Computed values

Formula & Symmetry & System & Method & Result & expt. \\
\hline
hexagonal antiperovskite Ba$_{3}$NSb & P6$_{3}$/mmc, No. 194 & - & HISS & calculated minimum direct band gap 1.748 eV & - \\
Bi$_{4}$Sb$_{2}$S$_{3}$ & P$\bar{3}$m1, No. 164 & +0.75% biaxial strain in the (0001) plane & DD-r2SCANH & calculated minimum direct band gap 0.844 eV & - \\
3R-GaAgO$_{2}$ & - & at 5 GPa & M06-SX & calculated minimum direct band gap 4.088 eV & GaAgO2 (β, cristobalite structure, Pna21) at ambient pressure: band gap 2.18 eV \\
MgCN$_{2}$ & P6$_{3}$/mmc, No. 194 & - & TASK & calculated minimum direct band gap 5.631 eV & - \\
Cd$_{4}$SSe$_{2}$Te & P$\bar{4}$m2, No. 115 & - & r2SCAN+D4 & calculated minimum direct band gap 0.969 eV & - \\
Al$_{2}$In$_{2}$Sc$_{3}$N$_{7}$ & R$\bar{3}$m, No. 166 & - & vdW-DF-cx & calculated minimum direct band gap 1.168 eV & - \\
GaAl3As4 & Amm2 & - & WC & calculated minimum direct band gap 1.044 eV & Ga0.25Al0.75As (alloy, F-43m): smallest direct gap 2.42 eV (300 K, Schottky barrier photoresponse) \\
ZrSiO$_{4}$ & I4$_{1}$/a, No. 88 & on the lattice of ZrGeO4 & HSE06 & calculated minimum direct band gap 5.751 eV & - \\
B4NP2As & R3m & - & HSE06 & calculated minimum direct band gap 0.888 eV; direction-averaged hole mass m$_{h}$ (harmonic mean) 0.293 m_0 & - \\
Be$_{2}$HgCdTe$_{4}$ & P3m1, No. 156 & - & DD-r2SCANH & calculated minimum direct band gap 1.529 eV & - \\
HgMgSe$_{2}$ & P$\bar{4}$m2, No. 115 & +3.6% biaxial strain in the (001) plane & RS-DDH & calculated minimum direct band gap 1.320 eV & - \\
brownmillerite In$_{2}$Sr$_{2}$O$_{5}$ & - & -1% uniaxial strain along [001] & LMBJ & calculated minimum direct band gap 2.861 eV & - \\